Simulation summary

| Compound | Space group | Case | Method | Remark | Result |
|---|---|---|---|---|---|
| barium triselenide (BaSe3) | Cmcm | - | r2SCAN | - | mean electron mass 0.27 m_e |
| lithium hexafluorotantalate (LiTaF6) | Fm-3m | - | r2SCAN+SOC | - | computed smallest direct gap 6.796 eV |
| Zr2NbCo2 | Immm | +2.4% biaxial strain in the (001) plane | PBEsol | - | volume 16.8 Å³/atom |
| RbCs2As | Fm-3m | - | AM05 | doubtful | mean electronic relative permittivity 7.877; long-wavelength refractive index (mean over directions) 2.807 |
| InGaCdO4 | Imma | - | HSE06 | - | computed smallest direct gap 2.746 eV |
| Ac2SeSCl2 | P-4m2 | - | PBEsol | - | volume 29.1 Å³/atom |
| In2NSb | Pmc21 | - | WC | - | volume 24.0 Å³/atom |
| Si3As4 | P-43m | - | PBEsol | - | volume 21.1 Å³/atom |